First-principles data

| formula | case | theory | remark | result |
|---|---|---|---|---|
| methylated amorphous SiO2 (a model of SiOCH), with 2.8 Si-CH3 and 1.4 OH per nm² | reaction [C2H2O2]H* + RuO4 → [C2H2O2]ORuO2(OH)* at a full inhibitor layer of acetic acid (bound by AcOH + OH* → C2H3O2* + H2O; 0.7 per nm²), 1.45 nm² cell, gas at 10 Pa | transition-state theory on r2SCAN+rVV10 | not checked against measurements; one patch of a glass that a learned potential made; the product can fall back, so it assumes a further step that takes 1 s; the slab may have a lower form; with estimated vibrations | log₁₀ of the net reaction rate per surface site (s⁻¹) at 150 °C, side reactions ignored -9.2; log₁₀ of the net reaction rate per surface site (s⁻¹) at 250 °C, side reactions ignored -7.5; log₁₀ of the net reaction rate per surface site (s⁻¹) at 350 °C, side reactions ignored -7.0 |
| bare W(110) | reaction Hf(NMe2)4 → C8H23HfN4* + H* (by C-H scission; Hf(NMe2)4 = tetrakis(dimethylamido)hafnium) at a full inhibitor layer of butyl(dimethylamino)dimethylsilane (bound by SiMe2(nBu)(NMe2) → SiC8H20N* + ½ H2; 2.0 per nm²), 1.48 nm² cell, gas at 10 Pa | transition-state theory on rev-vdW-DF2//r2SCAN+rVV10 | not checked against measurements; an unconfirmed saddle; assumes that the H is carried off; the inhibitors move aside, over an unknown barrier; with estimated vibrations | log₁₀ of the net reaction rate per surface site (s⁻¹) at 150 °C, side reactions ignored -14.9; log₁₀ of the net reaction rate per surface site (s⁻¹) at 250 °C, side reactions ignored -13.3; log₁₀ of the net reaction rate per surface site (s⁻¹) at 350 °C, side reactions ignored -12.3 |
| amorphous Si₃N₄ film surface with NH₂ and NH site densities of 4.3 and 4.3 nm⁻², respectively | reaction N-H* + Hf(NMe2)4 → N-Hf(NMe2)3* + HNMe2 (Hf(NMe2)4 = tetrakis(dimethylamido)hafnium) at a full inhibitor layer of butyltrihydroxysilane (bound by Si(nBu)(OH)3 + NH2* → SiC4H11O3* + NH3; 3.4 per nm²), 1.16 nm² slab cell, gas phase at 10 Pa | transition-state theory on rev-vdW-DF2//r2SCAN+rVV10 | not checked against measurements; from a constrained structure, not a true saddle; its edge-sharing tetrahedra may be unusually reactive; one patch of a glass that a learned potential made; the final products' energy is unknown; the slab has a lower form; with estimated vibrations | log₁₀ of the net reaction rate per surface site (s⁻¹) at 150 °C, side reactions ignored -84.7; log₁₀ of the net reaction rate per surface site (s⁻¹) at 250 °C, side reactions ignored -69.8; log₁₀ of the net reaction rate per surface site (s⁻¹) at 350 °C, side reactions ignored -59.6 |
| bare amorphous Al2O3 | reaction Hf(MeCp)2Me(OMe) → Hf(MeCp)2(OMe)* + Me* (Hf(MeCp)2Me(OMe) = methoxo(methyl)bis(methylcyclopentadienyl)hafnium), 1.11 nm² cell, gas at 10 Pa | transition-state theory on rev-vdW-DF2//r2SCAN+rVV10 | this method missed its lab check on sticking probabilities; no saddle was found; one patch of a glass that a learned potential made; the adsorbed molecule has a nearly broken bond; the product can fall back, so it assumes a further step that takes 1 s | log₁₀ of the net reaction rate per surface site (s⁻¹) at 150 °C, side reactions ignored 4.1; log₁₀ of the net reaction rate per surface site (s⁻¹) at 250 °C, side reactions ignored 4.1; log₁₀ of the net reaction rate per surface site (s⁻¹) at 350 °C, side reactions ignored 2.9; log₁₀ of the net reaction rate per surface site (s⁻¹) at 450 °C, side reactions ignored 0.2 |